Crystal & Case & Theory & Remark & ¹⁷O NMR quadrupolar coupling parameter C_Q [MHz] \\
\hline
amorphous InGaZnO4 of low density (5.24 g/cm³) & O atom (bonded to 1 In, 1 Ga and 1 Zn; 3.05 Å from the defect) at an O vacancy (charge +2; the missing O was bonded to 2 Ga and 1 Zn; nearest metals Zn at 2.3 Å, Ga at 2.5 Å, Ga at 2.7 Å, In at 3.3 Å and Ga at 3.8 Å) & HSE06 on r²SCAN geometries & such values missed their lab check; a learned potential made the glass; includes a lasting rearrangement of the glass & 5.53 \\
amorphous In₂O₃ & O atom (bonded to 4 In at 2.11 to 2.30 Å) (the lower in coupling of 2 such), pristine structure from quench run 3 & r²SCAN with semicore states & such values missed their lab check; a learned potential made the glass & 2.18 \\